monoclinic (P21/c) Hf0.5Zr0.5O2 with Ti on 6.25% of the cation sites, clamped to the polar phase's (001) plane at -1% biaxial strain, in its own lowest orientation, one quasi-random Hf15Zr15Ti2O64 cell by r²SCAN+rVV10 (remark: not checked against measurements) -> energy relative to the polar Pca21 film -35.6 meV per formula unit